DFT results

Mo vacancy on Al-terminated A15 Mo3Al(111), most stable termination, unreconstructed by PBEsol (remark: the same calculation in r2SCAN missed its lab check on pure metals' adatoms; its lowest form is Al vacancy plus 2 × Al on Mo's site plus Mo on Al's site; a lower path may exist; this ideal face wouldn't be stable in equilibrium) => migration barrier 3.02 eV, migration barrier counted from the lowest metastable state on its path 2.18 eV